Computed values

crystal, case, functional, remark, result
SiH2Cl2 + CH3CH(CH3)OH → SiH2ClOCH(CH3)2 + HCl (gas-phase protonolysis), -, r2SCAN-D4//ωB97X-D3(BJ), the same calculation in ωB97M-V missed its lab check on activation energies, "activation enthalpy at 298 K (from separated reactants, singlet path) 17.8 kJ/mol"
vapor-phase abstraction reaction of Zn(C2H5)2 with hydrogen atoms producing Zn(CH3CH)(C2H5) and H2, -, ωB97M-V//ωB97X-D3(BJ), this method missed its lab check on activation energies, "activation enthalpy at 298 K (from separated reactants, doublet path) 20.7 kJ/mol"
gas-phase reaction Zn(OMe)2 + HF → ZnF(OMe) + MeOH, -, PBE0-D3(BJ), not checked against measurements; the saddle lies below the separated products; the reactants first form a complex; the barrier from the reactants' complex may be much higher, "activation enthalpy at 298 K (one step, from separated reactants) -53.0 kJ/mol; activation entropy at 298 K and 1 bar (one step, from separated reactants) -139 J/(mol K)"
the gas-phase reaction Se(OtBu)2 → Se(OH)(OtBu) + Me2C=CH2, -, PBE0-D3(BJ), not checked against measurements, activation enthalpy at 298 K (one step) 204.3 kJ/mol; activation entropy at 298 K and 1 bar (one step) 23 J/(mol K)
WOF4 + HCl → WOClF3 + HF (gas-phase protonolysis), -, CCSD(T)//ωB97X-D3(BJ), "the same calculation in ωB97M-V missed its lab check on activation energies; its basis overbinds saddles with such heavy atoms, so the barrier is probably too low", "activation enthalpy at 298 K (from separated reactants, singlet path) 45.3 kJ/mol"
vapor-phase ligand metathesis of SiHCl3 with SiH2I2 giving SiHCl2I and SiH2ClI, -, CCSD(T)//ωB97X-D3(BJ), "not checked against measurements; its basis overbinds saddles with such heavy atoms, so the barrier is probably too low", "activation enthalpy at 298 K (from separated reactants, singlet path) 170.2 kJ/mol"
gas-phase oxidative addition Pt(CH3)2(cod) + H2O → PtH(CH3)2(cod)(OH), "cod: 1,5-cyclooctadiene", ωB97M-V//ωB97X-D3(BJ), this method missed its lab check on activation energies, "activation enthalpy at 298 K (from separated reactants, singlet path) 191.6 kJ/mol"
gas-phase reaction InH2(OH) → InH + H2O, -, CCSD(T)//PBE0-D3(BJ), not checked against measurements, activation enthalpy at 298 K (one step) 185.7 kJ/mol